DFT results

[r²SCAN+rVV10] C₁₀H₁₅Br₂N₃Zn in P1̄: volume per atom = 10.6 A^3/atom